DFT results

Within r2SCAN+rVV10, a short-circuited TiN(111)/ZrO2(001)/TiN(111) capacitor with a polar Pca2_1 film and Ti-terminated electrodes (10 cation layers, rock-salt TiN strained to match the film, abrupt interfaces, single domain, polarization referenced to cubic fluorite) (remark: not checked against measurements) is found to have a mid-film strain along the film normal, referenced to bulk with identical in-plane lattice constants of 0.1 % and a bulk value of the average out-of-plane cation–anion polar shift of 0.29 Å.
a (001)-oriented tetragonal PbTiO3 film (P4mm) sandwiched between shorted oxygen-terminated IrO2(110) electrodes (11 cation planes thick, ending in TiO2, rutile IrO2 strained to fit the film, abrupt single-domain model) was studied in r2SCAN+rVV10 (remark: not checked against measurements; an electrode reconstructed), where its mid-film strain along the film normal, referenced to bulk with identical in-plane lattice constants equals -1.6 %.